DFT results

We ran r²SCAN on the Cl(N) (q = 0) defect in tetragonal RbNiC2N2Cl (space group I4/mmm) (cell size N_atoms = 28) and found that its net spin moment of the cell is 4 μB and its largest spin moment on one atom is 1.637 μB.

When the V(F) (q = 0) defect (site 2 of 3) in orthorhombic BaSn2F5I (space group Pmma) (cell size N_atoms = 36) is calculated with GGA-PBEsol, the net spin moment of the cell is 1 μB and the largest spin moment on one atom is 0.053 μB.

We ran GGA-PBEsol on the S(Cl) defect in monoclinic MgO8Cl2 (space group P21/c) (1 out of 8) and found that its net spin moment of the cell is 1 μB and its largest spin moment on one atom is 0.386 μB.

We ran SCAN+rVV10 on the V(Ag) (q = 0) defect (11-fold site) in tetragonal Ag5InF8 (silver indium fluoride) (space group I-4) (cell size N_atoms = 28) and found that its net spin moment of the cell is 1 μB and its largest spin moment on one atom is 0.479 μB.